First-principles data

MgO (Fm-3m), vacancy of Mg next to a vacancy of Mg, charge -2, spin 1, about D2h symmetry, nucleus: Mg with 6 O at 2.01 to 2.16 Å, 2.04 Å from the atom with the most spin, mean of 4 alike
functional: PBEsol on HSE06 geometries
²⁵Mg NQCC: -3.02 MHz
atomic spin population (Voronoi partitioning): 0.001 electrons